DFT results

Compound	System	Method	Remark	Quadrupole coupling C_Q of ⁷¹Ga [MHz]	Field-gradient asymmetry η
amorphous-phase Ga2O3	Ga atom (bonded to 5 O; to 4 O without the defect; 3.42 Å from the defect) at an O vacancy (charge 0; the missing O was bonded to 3 Ga; nearest metals Ga at 1.2 Å, Ga at 1.9 Å, Ga at 2.5 Å, Ga at 3.3 Å and Ga at 3.4 Å)	r2SCAN meta-GGA	such values missed their lab check; a learned potential made the glass; includes a lasting rearrangement of the glass	-25.2	0.63